Calculated properties

r²SCAN+rVV10 shifted to the HSE06 gap predicts that C10H20MoN2O2 in P-1 has a refractive index at 589 nm (at 57° from b) of 1.76, a refractive index at 589 nm (at 27° from a) of 1.84 and a refractive index at 589 nm (at 42° from c) of 2.11.

r²SCAN shifted to the HSE06 gap gives Gd6ZnSi2S14 in P3 a refractive index at 589 nm (across c) of 2.70 and a refractive index at 589 nm (along c) of 2.69.

r²SCAN+U shifted to the HSE06 gap predicts that KAg2UCl8 in P-1 has a refractive index at 589 nm (at 50° from a) of 1.84, a refractive index at 589 nm (at 20° from b) of 1.84 and a refractive index at 589 nm (at 41° from a) of 1.98.

r²SCAN+U shifted to the HSE06 gap gives CsCuCrF6 in Imma a refractive index at 589 nm (along a) of 1.55, a refractive index at 589 nm (along b) of 1.50 and a refractive index at 589 nm (along c) of 1.52.

r²SCAN shifted to the HSE06 gap gives YMoN3 in P2_1/m a refractive index at 589 nm (at 33° from a) of 2.87, a refractive index at 589 nm (at 52° from c) of 3.14 and a refractive index at 589 nm (along b) of 3.31.

r²SCAN+U shifted to the HSE06 gap gives Ba2Mn(BO3)2 in C2/m a refractive index at 589 nm (nearly perpendicular to the ab plane) of 1.78, a refractive index at 589 nm (at 7° from b) of 1.86 and a refractive index at 589 nm (at 10° from a) of 1.87.

r²SCAN+rVV10 shifted to the HSE06 gap predicts that C6H14O2S2 in P-1 has a refractive index at 589 nm (at 41° from c) of 1.61, a refractive index at 589 nm (at 35° from a) of 1.71 and a refractive index at 589 nm (at 38° from b) of 1.73.

r²SCAN shifted to the HSE06 gap gives RbTi3NbO9 in Pmn2_1 a refractive index at 589 nm (along a) of 2.17, a refractive index at 589 nm (along b) of 2.32 and a refractive index at 589 nm (along c) of 2.16.

r²SCAN shifted to the HSE06 gap predicts that PbBiNpO6 in P4_2nm has a refractive index at 589 nm (across c) of 2.35 and a refractive index at 589 nm (along c) of 2.44.

r²SCAN shifted to the HSE06 gap predicts that Y2OS2 in P2_1/c has a refractive index at 589 nm (at 45° from a) of 2.40, a refractive index at 589 nm (along b) of 2.47 and a refractive index at 589 nm (at 36° from c) of 2.47.

r²SCAN+rVV10 shifted to the HSE06 gap predicts that RbHg5Br11 in C2/m has a refractive index at 589 nm (at 4° from a) of 1.98, a refractive index at 589 nm (along b) of 2.00 and a refractive index at 589 nm (nearly perpendicular to the ab plane) of 2.36.

r²SCAN shifted to the HSE06 gap predicts that Sr2MgO2Cl2 in I4/mmm has a refractive index at 589 nm (across c) of 1.79 and a refractive index at 589 nm (along c) of 1.84.